HSE06 on r²SCAN geometries run on amorphous InGaZnO4 (cooled at 270 K/ps), O atom (bonded to 1 In and 2 Zn; 2.59 Å from the defect) at interstitial H (charge -1; as H on metal; nearest metals In at 1.8 Å, Zn at 2.1 Å, In at 2.8 Å, Ga at 3.1 Å and Zn at 3.3 Å) (remark: such values missed their lab check; a learned potential made the glass; usually not the lowest form at this charge; includes a lasting rearrangement of the glass) finished: quadrupole coupling C_Q of ¹⁷O = 5.27 MHz